Simulation summary

F on O's site in amorphous InGaZnO4 (cooled at 3 K/ps), Fermi level at the conduction band minimum, against ½F2 and ½O2 | HISS (remark: a learned potential made the glass; not checked against measurements; some sites trap no further electrons) | site-to-site standard deviation of the formation energy in charge state +1 0.42 eV